Ti2Si(101) (space group I4/mcm) was studied in the study of adsorption in BEEF-vdW (on RPBE's structures), where its standard deviation of the hydrogen adsorption energy over the BEEF-vdW ensemble equals 0.08 eV.

ErNaP2S6 (space group P-1) was studied in derived from HSE06, and from the study of self-trapping (r²SCAN, with the carrier's self-interaction removed), with any spin-orbit correction (remark: 4f levels left out), where its computed energy gap, corrected for any spin-orbit coupling, minus the depth of the self-trapped hole (STH) state measured from the VBM equals 3.07 eV.